DFT results

crystal, space group, functional, remark, heat of formation [eV atom⁻¹]
TaWReS₆, "Cm, #8", r2SCAN meta-GGA, doubtful: it includes the strain energy of another functional's geometry, -0.98
HfV2B6, P6/mmm, r2SCAN meta-GGA, -, -0.80